1. BiSe2 (space group C2/m, #12): r2SCAN+rVV10 electron effective mass 0.25 mₑ
2. In2RaO4 (space group P21/m, #11): r²SCAN electron effective mass 0.29 mₑ